With r2SCAN+rVV10 with HSE06 band edges, we obtain for the calcium fluoride (111)/strontium orthotitanate (001) interface a valence offset (film less substrate) of -4.00 eV and a conduction offset (film less substrate) of 1.95 eV.
With r2SCAN+rVV10 with HSE06 band edges, we obtain for the Bi2TeO6(010)/c-BN(100) interface, fit 2 a valence offset (film less substrate) of -1.63 eV and a conduction offset (film less substrate) of -4.46 eV.
Calculations on the zinc oxide (0001)A/cubic zirconia(111) interface, fit 2 with r2SCAN+rVV10 with HSE06 band edges yield a valence offset (film less substrate) of 1.11 eV and a conduction offset (film less substrate) of -1.37 eV.
With r2SCAN+rVV10 with HSE06 band edges, we obtain for the tin dioxide (110)/SiC2N4(110) interface a valence offset (film less substrate) of 0.556 eV and a conduction offset (film less substrate) of -2.15 eV.
Calculations on the barium stannate (100)/NdSF(001) interface with r2SCAN+rVV10 with HSE06 band edges (remark: 4f levels left out) yield a valence offset (film less substrate) of -0.975 eV and a conduction offset (film less substrate) of -0.445 eV.
With r2SCAN+rVV10 with HSE06 band edges, we obtain for the calcium oxide (100)/hexagonal cadmium sulfide (10-10) interface a valence offset (film less substrate) of -1.10 eV and a conduction offset (film less substrate) of 2.02 eV.
With r2SCAN+rVV10 with HSE06 band edges, we obtain for the hexagonal boron nitride (0001)/RbLaO2(0001) interface a valence offset (film less substrate) of -4.03 eV and a conduction offset (film less substrate) of -3.26 eV.
With r2SCAN+rVV10 with HSE06 band edges, we obtain for P4/nmm LiOH(001) on Pnma Sr3GeO(010) a valence offset (film less substrate) of -5.41 eV and a conduction offset (film less substrate) of 0.120 eV.